First-principles data

| Crystal | Space group | Method | Structural energy difference ΔE relative to the fcc phase [meV atom⁻¹] |
|---|---|---|---|
| bcc lead | - | PET-OMAD-S (machine-learned potential) | 37.41 |
| platinum | Cmcm | PET-OMAD-S (machine-learned potential) | 58.68 |